Calculated properties

When NbNi9Al2 [P4/mmm] is calculated with PBEsol, the lattice constant a is 3.569 Å, the c-axis lattice parameter is 10.55 Å, the density is 8.336 g/cc and the mean nearest-neighbor separation is 2.487 Å.
When a sheet of GaSe (at the lattice parameters of GaTe) is calculated with PBE+D3(BJ), the theoretical VBM–CBM gap is 0.5 eV.
Measurements on PtCu (hongshiite, R-3m) at ambient pressure find a density of 15.75 g/cm³. We ran PBE on PtCu [P4/mmm] (pressure: 4.5 GPa) and found that its lattice constant a is 2.754 Å, its c-axis lattice parameter is 3.591 Å, its density is 15.76 g/cc, its mean nearest-neighbor separation is 2.649 Å, its minimum distance from Pt to its nearest neighbors is 2.649 Å and its maximum first-shell Pt–neighbour separation r_max is 2.754 Å.
We ran MEAM (force field) on Ni2FeMn [Pmmm] (strained +1.2% in shear between [010] and [001]) (remark: not the ground state) and found that its E_strain is 0.407 meV per atom and its shear component of the stress tensor is 0.937 GPa.
When GaInSeTe [P-6m2] is calculated with HSE06, the theoretical Eg^dir is 0.948 eV.
When HfZrTiS6 [R3] is calculated with PBE+D3(BJ), the volume is 20 Å³/atom.
When AlGaPAs [Pmm2] ([010] axis strained uniaxially by -0.8%) is calculated with WC, the hole effective mass (harmonic mean over directions) is 0.212 m_0.
We ran rSCAN on Cr3Si-type Nb3Si (remark: doubtful: it includes the strain energy of another functional's geometry) and found that its E_form is -0.4 eV per atom.
When In4Te2SeS [P3m1] is calculated with PET-OMat-S+D3(BJ) (machine-learned potential), the lowest q = 0 optical phonon frequency ν_opt (minus sign if imaginary) is 19.32 cm-1.
We ran LDA on Ag3In [P-3m1] (+2.4% biaxial strain in the (0001) plane) and found that its density of electronic states g(E) within roughly 0.2 eV on either side of the Fermi level is 0.291 states/eV per atom and its average in-plane stress (σxx + σyy)/2 (tensile > 0) is 3.767 GPa.
When B2NP [R3m] is calculated with HSE06@PBE, the theoretical Eg^dir is 2.291 eV.
When AlB3N3P [Pmm2] is calculated with r²SCAN+D3(BJ), the theoretical Eg^dir is 1.911 eV.
When SnGaFe6 [P-6m2] (non-spin-polarized) is calculated with LDA, the density of electronic states g(E) within roughly 0.2 eV on either side of the Fermi level is 2.588 states/eV per atom.
We ran PET-MAD-S 1.6 (machine-learned potential) on W2CdBaO8 [I-4] and found that its K0 is 82 GPa.
We ran PBEsol on Zn5MgSe3Te3 [P3m1] and found that its electron effective mass is 0.12 m_0.
When trigonal Te [P3221] ([0001] axis strained uniaxially by +3.6%) is calculated with r²SCAN+rVV10, the E_strain is 6.650 meV per atom and the uniaxial stress (tension positive) is 1.832 GPa.
We ran PBE+D3(BJ) on B4N3P [P-6m2] (remark: doubtful: the gap is so narrow that the bands may be inverted) and found that its electron effective mass is 0.06 m_0.
When NbTa2TiC4 [C2/m] ([100] axis strained uniaxially by +1%) is calculated with revTPSS, the density of electronic states g(E) within roughly 0.2 eV on either side of the Fermi level is 0.323 states/eV per atom.
When Zn3Be2S3Se2 [R3m] is calculated with PBEsol, the hole effective mass (harmonic mean over directions) is 0.450 m_0.
We ran HSE06 on a sheet of Si (remark: doubtful) and found that its electron work function is 4.7 eV.
We ran PBE on Ga2YLaO6 [P4/mmm] (at the lattice parameters of LaYAl2O6) and found that its mean nearest-neighbor separation is 2.029 Å and its mean distance d_avg of the 6 nearest atoms from the Ga site is 1.881 Å.
We ran PBE on Pt8In2Sb [P4/mmm] and found that its volume is 17 Å³/atom.
When ScSi2NbO8 [I-4m2] is calculated with PBEsol, the volume is 10 Å³/atom.
We ran r2SCAN on tetragonal HfSrO3 [I4/mcm] (pressure: 2.5 GPa) and found that its volume is 13 Å³/atom.
We ran r2SCAN on NbTaTiC3 [I4mm] (+0.8% equibiaxial strain in (001)) and found that its volume is 11 Å³/atom.
When Cu3CdO4 [Pm] is calculated with PBEsol, the density of electronic states g(E) within roughly 0.2 eV on either side of the Fermi level is 0.700 states/eV per atom.
When VRuO4 [P21/c] is calculated with PBEsol, the density of electronic states g(E) within roughly 0.4 eV on either side of the Fermi level is 0.854 states/eV per atom.
We ran PBEsol on PbSiC2 [P3m1] and found that its density is 7.685 g/cc, its mean nearest-neighbor separation is 2.001 Å, its lattice constant a is 3.385 Å, its c-axis lattice parameter is 11.29 Å and its mean distance d_avg of the 4 nearest atoms from the Pb site is 2.196 Å.
We ran MACE-MPA-0 (machine-learned potential) on a sheet of VBr3 (+0.5% biaxial strain in its plane) and found that its E_strain is 0.246 meV per atom and its avg. in-plane σ2D (tension > 0) is 0.165 N/m.
When GaReBe4 [F-43m] ([111] axis strained uniaxially by +2%) is calculated with PBEsol, the lattice constant a is 6.179 Å, the density is 8.226 g/cc, the mean nearest-neighbor separation is 2.259 Å, the minimum distance from Re to its nearest neighbors is 2.531 Å, the maximum first-shell Re–neighbour separation r_max is 2.680 Å and the average strain perpendicular to the loading direction is -0.799 %.
In the lab, Ge3N4 (phase not stated) shows a formation enthalpy of -65.3 kJ/mol (298 K). When Ge3N4 [I-43d] is calculated with rev-vdW-DF2, the E_form is -0.1 eV per atom.
We ran PBE on Mo2WTa [P2/m] (-1% equibiaxial strain in (001)) and found that its density of electronic states g(E) within roughly 0.2 eV on either side of the Fermi level is 0.425 states/eV per atom, its average Fermi velocity is 7.386 10⁵ m/s, its E_strain is 4.452 meV per atom and its average in-plane stress (σxx + σyy)/2 (tensile > 0) is -4.143 GPa.